DFT results

HSE06 on r²SCAN+rVV10 geometries gives monoclinic (P21/c) HfO2 with La on 3.12% of the cation sites and Ta on 3.12% of the cation sites (stress-free, one quasi-random Hf30LaTaO64 cell) (remark: not checked against measurements) a calculated band gap E_g (counting any defect levels) of 5.26 eV.
HSE06-D3(BJ)//r²SCAN+rVV10 predicts that the reaction Ge2H6 → GeH2* + H* + GeH3* (in which further bonds part too) on buckled-dimer p(2×2) phase of the clean Si0.5Ge0.5 (100) face (lateral cell area: 1.22 nm²) (remark: not checked against measurements; one random arrangement of the alloy; other bonds change too) has a reaction energy to the adsorbed products, relative to the separated reactants of -2.36 eV.
r²SCAN + Boltzmann transport with a constant mean free path predicts that La3Al (No. 221) (r2SCAN-relaxed structure) (remark: this method missed its lab check; the lattice has imaginary phonons at 295 K in one or more functionals) has a Hall carrier concentration n_H at 295 K (from the magnitude of the mean R_H) of 6.00 ×10²² cm⁻³ and a Hall mobility at 295 K normalized to a 1 nm mean free path of 0.907 cm²/(V s).
HSE06 on r²SCAN geometries gives Si-doped ZnO (P63mc, 2.08% of Zn sites substituted, 8.8×10²⁰ cm⁻³) (non-SOC calculation, ordered array of neutral impurities, host at its undoped r2SCAN lattice constants) (remark: not checked against measurements) a Fermi energy measured from the bottom of the conduction band of 1.490 eV.
RPBE//r²SCAN+rVV10 gives the etch step Cl2(g) → 2 Cl (each on 1 Ta) (Cl2 breaking its Cl-Cl bond) on (100)-oriented TaC with a clean surface (lateral cell area of 1.29 nm²) (remark: not checked against measurements) a reaction energy from the separated reactants to the product of -4.22 eV.
r²SCAN predicts that the O_i–O_i center in monoclinic ZrO2 (No. 14) (charge +2, C1 symmetry, atom: the defect's O with the longer distance to its nearest O, with 1 O and 3 Zr as neighbours) has a highest local vibrational mode (LVM) frequency with only this atom allowed to move of 661 cm-1, an Einstein-oscillator wavenumber ν̃_E for one atom vibrating along its second-stiffest axis in an otherwise rigid lattice of 417 cm-1 and an Einstein-oscillator wavenumber ν̃_E for one atom vibrating along its axis of smallest force constant in an otherwise rigid lattice of 241 cm-1.
r²SCAN+rVV10 predicts that Hf0.5Zr0.5O2:(Nb,N) in the polar Pca2₁ phase, 12.5% cation-site Nb and 6.25% anion-site N (no applied stress, Hf14Zr14Nb4O60N4 quasirandom supercell (one configuration), homogeneous reversal via polar-spacer layer interchange) (remark: not checked against measurements; another path to the same state is lower) has a ΔE_sw (switching barrier) of 95.8 meV per formula unit.
r²SCAN+rVV10 gives one CO molecule in organosilicate glass (SiCOH) with CH3/Si = 2/3 (Si27C18O45H54 model) (transition state with closest guest–host pair O···H at 2.24 Å, in one cell's bottleneck centred 1.86 Å from the nearest atom of the glass without the guest) (remark: the glass is a bond-switching model) a net Bader charge on the molecule of -0.02 e, an internuclear distance of the molecule's bond of 1.136 angstrom, a max. glass-atom displacement of 0.59 angstrom and a glass strain energy of 0.32 eV.
HSE06-D3(BJ)//r²SCAN+rVV10 gives the reaction O-H* + Hf(MeCp)2Me(OMe) → O-Hf(MeCp)2(OMe)* + CH4 (first ligand exchange) on monoclinic HfO2(-111) ALD starting surface with 2.3 terminal hydroxyls and 2.3 bridging hydroxyls (OH) per nm² (1.31 nm² slab cell) (remark: not checked against measurements; other bonds change too) a net reaction energy including product desorption, from separated reactants to separated products of -2.84 eV, an energy of reaction from isolated reactants to adsorbed products, before any product desorbs of -3.23 eV and a product desorption energy of 0.38 eV.
harmonic transition-state theory on optB88-vdW//rev-vdW-DF2 predicts that the reaction Ni(dmap)2* → Ni(CH3N(CH2)CH2CH(CH3)O)(dmap)* + H* on Ni(111) (dmap: 1-dimethylamino-2-propoxide) (remark: the same calculation in rev-vdW-DF2 missed its lab check on barriers) has a log10 of the rate constant of the forward reaction in s⁻¹ at 200 °C of 4.5, a log10 of the rate constant of the forward reaction in s⁻¹ at 300 °C of 5.9, a log10 of the rate constant of the forward reaction in s⁻¹ at 400 °C of 6.9, a common logarithm of the rate constant of the back reaction in s⁻¹ per site, at 300 °C and unit coverages of 3.2 and a log10 of the reaction probability per gas-surface collision at 300 °C of 0.0.
DFT-LDA predicts that monoclinic (P21/c) HfO2 with Y on 12.5% of the cation sites and compensating vacancies on 3.12% of the O sites, with the dopants filling adjacent cation planes in turn, normal to the polar phase's a axis (variable-cell relaxation to zero stress, Hf28Y4O62 supercell) (remark: not checked against measurements) has an average high-frequency dielectric constant ε_∞ of 4.83.
r²SCAN predicts that Sc-site Al at the Σ11 (113) symmetric grain boundary ([1-10] tilt axis) of L12-type Al3Sc (segregation site: Sc, 1.5 Å from the GB plane, GB area per antisite atom 1.11 nm²) (remark: not checked against measurements) has a segregation energy from substitutional solution in the Al3Sc bulk (negative when the solute is bound) of -1.01 eV.
ωB97M-V//ωB97X-D3(BJ) gives gaseous AlMe(NH2)2 (name: diamido(methyl)aluminium) an energy change on structural relaxation of the cation after vertical ionization of -0.28 eV.
LAK on r²SCAN geometries predicts that an O atom (bonded to 2 In, 1 Ga and 1 Zn at 1.87 to 2.43 Å) in reduced-density amorphous InGaZnO4 (ρ = 5.24 g cm⁻³) (pristine, quenched model 4) (remark: such values missed their lab check; a learned potential made the glass) has a ¹⁷O quadrupolar coupling constant C_Q of -2.30 MHz.
RPBE//PBE0-D3(BJ) gives the gas-phase reaction Rh(MeCp)(chd) → Rh(MeCp) + chd (chd: 1,3-cyclohexadiene) (remark: not checked against measurements) a heat of reaction, ΔH, at 298 K of 283.0 kJ mol⁻¹.
scalar-relativistic MP2 gives an isolated pair of neutral Be and Nb atoms (lowest electronic state found, head-on collision, by centre-of-mass energy) (remark: not checked against measurements) a distance of closest approach at 1000 eV of 0.3512 angstrom and a distance of closest approach at 3000 eV of 0.2084 angstrom.
r²SCAN predicts that a Ga atom (neighbours O at 1.84, 1.85 and 1.89 Å; H at 1.55 Å; nearest metal Ga at 3.00 Å; 1.55 Å from the defect) at an O vacancy holding one H (charge -1; as H on metal; the missing O was bonded to 2 In and 1 Ga; nearest metals Ga at 1.8 Å, In at 2.2 Å, In at 2.4 Å, Ga at 3.4 Å and Zn at 3.5 Å) in amorphous In-Ga-Zn-O (In:Ga:Zn = 3:1:2) (remark: such values missed their lab check; a learned potential made the glass; it may ionize in a larger cell; metals trap two of the electrons, and in HSE06 such forms are almost never as stable as charge +1) has a C_Q(⁷¹Ga) of -22.9 MHz and a η_Q of 0.23.
r²SCAN predicts that a single In interstitial in amorphous sp² BN (defect charge +3, energetically preferred site of each cell, arithmetic mean over cells) (remark: this method missed its lab check; the glass is a bond-switching model; charge or spin leaves the guest in some cells; an electronic state is unsure) has a distance between In and the closest atom of 2.29 angstrom.
r²SCAN+rVV10 predicts that one HCl molecule in organosilicate glass (SiCOH) with CH2 as a quarter of its bridges (modelled as Si32C16O48H32) (at one cell's bottleneck, in a ring of 10 Si, 3 C and 7 O atoms, centred 1.3 Å from the nearest atom of the undisturbed glass, closest contact H to O 1.71 Å) (remark: not checked against measurements; the glass is a bond-switching model; the top is approximate, as no saddle converged) has an activation energy for permeation, from the gas phase to the top of the easiest path through the glass of 1.11 eV, an activation energy for diffusion, from the most stable site to the top of the easiest path through the glass of 1.62 eV and a zero-point vibrational energy correction to the permeation barrier height of 0.07 eV.
HSE06 ΔSCF on r²SCAN geometries predicts that a Zn atom (neighbours O at 1.90, 1.97, 2.00 and 2.06 Å; nearest metal Zn at 3.18 Å; 2.22 Å from the defect) at interstitial H (charge +1; as a hydroxyl; nearest metals Zn at 2.2 Å, Zn at 2.6 Å, In at 2.6 Å, In at 2.7 Å and In at 2.8 Å) in amorphous In-Ga-Zn-O (In:Ga:Zn = 4:2:3) (remark: not checked against measurements; a learned potential made the glass; without the cell's charged background, about 0.2 eV higher per unit of positive charge) has a XPS chemical shift ΔE_b of the Zn 2p level relative to its mean in the defect-free film of 0.04 eV.
r²SCAN predicts that an O atom (bonded to 3 Ga; 3.07 Å from the defect) at an O vacancy holding two H (charge +2; as one H on metal and a hydroxyl; the missing O was bonded to 1 In and 2 Ga; nearest metals In at 1.8 Å, Ga at 1.8 Å, Ga at 2.7 Å, Ga at 2.9 Å and Ga at 3.5 Å) in amorphous In-Ga oxide (In:Ga = 3:1) (remark: not checked against measurements; a learned potential made the glass; without the cell's charged background, about 0.2 eV higher per unit of positive charge; with the core hole its sign may differ) has an initial-state O 1s core-level binding energy shift relative to the O average in the defect-free film of 0.35 eV and a ΔE_B(O 1s, initial state) with respect to the same site in the defect-free cell of 0.04 eV.
r²SCAN+rVV10 predicts that antipolar orthorhombic Pbca HfO2 with a strontium cation fraction of 9.38% and a compensating oxygen-vacancy concentration of 4.69% of O sites (cell and ions relaxed to zero stress, single Hf29Sr3O61 SQS cell) (remark: not checked against measurements) has a pseudocubic lattice parameter, shortest axis of 5.026 angstrom, an intermediate pseudocubic lattice parameter of 5.136 angstrom and a length of the longest pseudocubic cell edge of 5.259 angstrom.
GGA-PBEsol predicts that Pd solute at the Σ9(221)[1-10] STGB in fcc Cu (Γ = 1/0.77 atoms/nm²) (remark: only its sign in r2SCAN was checked against measurements) has a Rice-Wang strengthening energy per solute atom (positive = strengthening, negative = embrittling), solute in its most stable site on either fracture surface of -0.01 eV.
HSE06 on r²SCAN geometries gives an O atom (neighbours Zn at 1.88 Å (which has 3 O), Zn at 2.02 Å (4 O), In at 2.18 Å (5 O), Zn at 2.19 Å (4 O); 2.6 Å from the defect) at an O vacancy (charge +1; the missing O was bonded to 2 In and 2 Zn; nearest metals In at 2.0 Å, Zn at 2.0 Å, In at 2.5 Å, Zn at 2.6 Å and Zn at 3.5 Å) in amorphous In-Ga-Zn-O (In:Ga:Zn = 1:1:2) (remark: a learned potential made the glass; this form is never the stable one in HSE06) a s-like net spin within the atom's PAW radius of 0.003 electrons and a p component of the local spin magnetization in the PAW sphere of 0.036 electrons.